Calculated properties

Task: estimate the HSE06 on r²SCAN geometries result for a Zn atom (with a share of the trapped electrons; neighbours O at 1.90, 1.93, 1.97 and 2.24 Å; nearest metal Ga at 3.19 Å; 2.46 Å from the defect) at an O vacancy (charge 0; the missing O was bonded to 2 In and 2 Zn; nearest metals In at 1.8 Å, In at 2.2 Å, Zn at 2.5 Å and Zn at 2.6 Å) in underdense amorphous InGaZnO4 of density 5.24 g/cm³ (remark: such values missed their lab check; a learned potential made the glass).
Answer: ⁶⁷Zn quadrupole coupling constant (C_Q) 32.2 MHz and electric field gradient asymmetry parameter 0.42

Q: What does rev-vdW-DF2 give for P adlayer on the Mo(110) surface (supercell area of 1.12 nm²) (remark: at best metastable in rev-vdW-DF2; a forced packing, past saturation)?
A: The surface work function at 17.8 adsorbates/nm² is 5.00 eV and the average QTAIM (Bader) charge per adsorbate at 17.8 nm⁻² is -0.23 e.

Q: What does HSE06 ΔSCF on r²SCAN+rVV10 geometries give for a C atom (in a molecule with no bond to the surface; bonded to H and 2 C; one of 5 alike) of intact adsorbed SiPh(OMe)3 on amorphous SiO2 with 4.1 OH per nm² (coverage 0.69 per nm²) (remark: not checked against measurements; one small patch, and a learned potential made the glass; the surface is metastable, as it has a lower form)?
A: The core-level C 1s binding-energy shift (relative to C bonded to H and 2 C in gaseous SiPh(OMe)3, 1.39 and 1.39 Å from its heavy neighbours) is -0.59 eV.

Q: What does r²SCAN on r²SCAN+rVV10 geometries give for an N atom (bonded to 2 C, and to Ru of the surface) of intact adsorbed imidazole on Ru(0001) slab with an ordered (2×2) overlayer of O adatoms in threefold hcp positions (¼ monolayer) (areal coverage of 0.99 per square nanometer)?
A: The Bader charge on N in the ground state is -1.28 e, the q_Bader(N) with the core hole (hole charge included) is -1.18 e and the Bader electrons gained by the adsorbate upon core-hole creation (overestimates the charge transfer) is 0.55.

Task: estimate the transition-state theory on HSE06-D3(BJ)//r²SCAN+rVV10 result for MoO2Cl2 adsorbed on a full inhibitor layer of (dimethylamino)trimethylsilane (bound by SiMe3(NMe2) + H* → SiC3H9* + C2H7N; 2.5 per nm²) on amorphous HfO2 surface bearing 6.7 OH groups per nm² (surface cell area 1.19 nm²) (remark: not checked against measurements; one patch of a glass that a learned potential made; with estimated vibrations).
Answer: molecular desorption activation energy from the local Arrhenius slope at 400 °C 1.38 eV, 250 °C rate constant for desorption as the intact molecule, as log10(k/s⁻¹) 4.5, 400 °C rate constant for desorption as the intact molecule, as log10(k/s⁻¹) 7.5 and 550 °C rate constant for desorption as the intact molecule, as log10(k/s⁻¹) 9.4